orthorhombic Sc2ZrPd4Ge4 (Immm, No. 71) / r²SCAN / absorption of a small sphere in water (400 to 700 nm) 14 μm²/μm³ / absorption of a small sphere in water (700 to 1350 nm) 4.9 μm²/μm³
orthorhombic BaTiS3 (Pnma, No. 62) / r²SCAN / quadrupole coupling size (Ti) 1.66 MHz / highest NQR line (Ti) 0.340 MHz
cubic Y3MgC (Pm-3m, No. 221) / r²SCAN / plasma frequency 2.06 eV / rms Fermi velocity 3.27 ×10⁵ m/s / resistivity times mean free path 38.9 ×10⁻¹⁶ Ω m² / spin polarisation of current -73 %
La4AgGa (P4/mcc) / r²SCAN / unscreened plasma energy of free electrons 2.95 eV / least unscreened plasma energy over polarisations 2.28 eV / lowest plasmon 9.42 eV / plasmonic quality −ε1/ε2 at 633 nm 0.63 / sunlight absorbed by an opaque piece 30 % / daylight through a 10 nm film 22 %
monoclinic Na2SnH2F8 (C2/m, No. 12) / r²SCAN / volume 11.7 Å³/atom
La5Sn2As (I4/mcm) / r²SCAN / states at Fermi level with spin-orbit coupling 0.83 per eV per atom
monoclinic Li2Mn3PuS6 (C2/m, No. 12) / HSE / calculated least direct gap 1.22 eV
Ba2Zn3Ga (Cm) / r²SCAN / width of hyperbolic range 0.00 eV / mean interband ε2 from 800 to 2500 nm 31
monoclinic Na2AlRh2O6 (C2/m, No. 12) / r2SCAN shifted to the HSE06 gap / refractive index at long wavelengths 2.31 / electronic permittivity 5.35 / refractive index at 589 nm 2.28 / birefringence at long wavelengths 0.666 / birefringence at 589 nm 1.230 / onset of direct absorption at 1 per μm 1.99 eV
monoclinic C16H16Cl2O2Sn (Cc, No. 9) / r2SCAN+rVV10 / electron density of states mass 19 m_e / effective density of conduction states at 300 K 2.1e+21 per cm³ / distance to the next conduction band 0.00 eV / hole mass 16 m_e / hole density of states mass 10 m_e / effective density of valence states at 300 K 7.9e+20 per cm³
H2BOF3 (P21/c) / r2SCAN+rVV10 / quadrupole coupling size (O) 9.06 MHz / highest NQR line (O) 2.67 MHz
ScMo2B2 (P4/mbm) / r²SCAN / permittivity at 633 nm (ε1) 8.9 / permittivity at 633 nm (ε2) 31
CsKNpCl6 (P-31c) / r2SCAN+rVV10 / magnetisation 0.11 T
CsKS (Pnma) / r2SCAN+rVV10 / mean Bader charge (Cs) 0.74 e / mean Bader charge (K) 0.77 e / mean Bader charge (S) -1.51 e
monoclinic Na2NbOF5 (Cm, No. 8) / r2SCAN shifted to the HSE06 gap / refractive index at 589 nm (at 35° from c) 1.50 / refractive index at 589 nm (along b) 1.50 / refractive index at 589 nm (at 36° from a) 1.67
orthorhombic Co6GeB2 (Immm, No. 71) / r²SCAN / states at the Fermi level 0.69 per eV per atom
monoclinic AgPd2F5 (C2/m, No. 12) / r²SCAN / electron mass (at 28° from [101]) 5.6 m_e / electron mass (along b) 8.6 m_e
cubic Pb3SnTe4 (Pm-3m, No. 221) / r2SCAN+rVV10 / bulk modulus 45 GPa
breyite (CaSiO3) / r2SCAN shifted to the HSE06 gap / refractive index at long wavelengths 1.65 / electronic permittivity 2.73 / refractive index at 589 nm 1.67 / birefringence at long wavelengths 0.007 / birefringence at 589 nm 0.007 / Abbe number 69; vs expt.: refractive index 1.632 (wollastonite, at 589 nm, single listed value), size of the birefringence 0.014 (wollastonite, triclinic, at 589 nm, natural mineral)
monoclinic K2PmSmSe4 (P2/m, No. 10) / r2SCAN+rVV10 shifted to the HSE06 gap (remark: 4f levels left out) / calculated onset above band gap 0.63 eV / onset of direct absorption at 10 per μm 3.38 eV / direct absorption at 589 nm 0.00 per μm / efficiency of an ideal solar cell 0.5 μm thick by direct absorption 2.0 %
orthorhombic CuRuO4 (Pnc2, No. 30) / r2SCAN+U / volume 10.1 Å³/atom
monoclinic Na3AgSn2O6 (C2/m, No. 12) / r²SCAN / electron mass (along a) 0.29 m_e / electron mass (along b) 0.30 m_e / electron mass (normal to the ab plane) 0.39 m_e
monoclinic CsInP (C2/m, No. 12) / r2SCAN+rVV10 / quadrupole coupling size (In) 88.9 MHz / highest NQR line (In) 13.5 MHz / field gradient Vzz (P) -2.79 ×10²¹ V/m² / field gradient's asymmetry (P) 0.59
rhombohedral NaPuSeS (R3m, No. 160) / r²SCAN / field gradient Vzz (Na) -0.062 ×10²¹ V/m² / field gradient's asymmetry (Na) 0.19 / quadrupole coupling size (Na) 0.155 MHz / highest NQR line (Na) 0.078 MHz / field gradient Vzz (Se) -2.17 ×10²¹ V/m² / field gradient's asymmetry (Se) 0.77